Calculated properties

Crystal  Space group  Case  experiment  Method  Ionization potential (IP) [eV]
Li2BaMo2O8  C2/c  (100) surface  -  DFT-r2SCAN  7.32
O7 Pb1 Ti3  No. 11  (001) facet  -  DFT-r2SCAN  5.74
Au1 Hg2 O4 P1  No. 55  (110) facet  -  DFT-r2SCAN  6.45
Sr3Al2P4  C2/c  (101) surface  -  r2SCAN+rVV10  3.90
O13 Pb4 Sb1 Sn2 Ta1  No. 5  (100) facet  -  DFT-r2SCAN  5.74
TeSeO4  P42/n  (110) surface  -  r2SCAN+rVV10  8.33
Ag2 Al1 In1 Te4  No. 17  (110) facet  -  DFT-r2SCAN  5.47
As1 Cd2 Sb1  No. 14  (001) facet  -  r2SCAN+rVV10  4.67
Ge3 O8 Zn2  No. 212  (100) facet  -  DFT-r2SCAN  6.84
Hg3 Mg1 Se4  No. 215  (100) facet  -  r2SCAN+rVV10  5.83
Ge1 Li1 Te2  No. 2  (100) facet  -  DFT-r2SCAN  4.68
Bi1 Rb1 Sn1  No. 122  (001) facet  -  DFT-r2SCAN  3.21
Be2GeS4  I-42m  (101) surface  -  r2SCAN+rVV10  6.63
Cu1 Ge2 Na3 Sn2  No. 59  (110) facet  -  DFT-r2SCAN  3.50
Ba1 Mg1 O6 Pt2  No. 62  (001) facet  -  DFT-r2SCAN  4.39
B2 Cs1 Nb1 O6  No. 31  (010) facet  -  DFT-r2SCAN  6.22
Cs3 Ga1 O1 S2  No. 14  (11-1) facet  -  DFT-r2SCAN  3.46
Cs1 Se1 Te2 Tl1 Zr1  No. 14  (100) facet  -  DFT-r2SCAN  4.36
TiO2-II  Pbcn  (111) surface  TiO2 (anatase, I41/amd): ionisation energy 7.3 eV (valence band maximum relative to vacuum)  DFT-r2SCAN  7.54
Ir2 O6 Sn1 Sr1  No. 12  (001) facet  -  DFT-r2SCAN  1.58
LaB2N3  P21  (10-1) surface  -  DFT-r2SCAN  2.93
Ba2 O6 Sn1 W1  No. 148  (11-20) facet  -  DFT-r2SCAN  5.39
O5 S2 Sn2 Y2  No. 139  (001) facet  -  r2SCAN+rVV10  6.83
As1 Cs3 Te4  No. 62  (001) facet  -  DFT-r2SCAN  4.19